compound, symmetry, system, method, remark, result
orthorhombic Rh₂PtCuAl₈, C222, -, HSE, -, electronic density of states near the Fermi level (within about 0.4 eV) 0.328 states/eV per atom
Hf₃Zr₂S₄Se₆, -, "Sb incorporated on the Hf sublattice (Sb_Hf) (next to 6 Se) in a sheet, on 1 of 6 sublattice sites", DFT-LDA, doubtful, net spin magnetisation per cell 0.221 μ_B; max. atomic spin moment ms 0.028 μ_B